crystal & space group & method & N(E) within ~0.2 eV of E$_{F}$ [states/eV per atom] & DOS spin polarization near E$_{F}$ [%] & maximum local spin moment [μB] \\
\hline
intermetallic TiMn$_{2}$Ga$_{5}$ & I4/mmm, No. 139 & PBEsol & 0.427 & -2.94 & 2.331 \\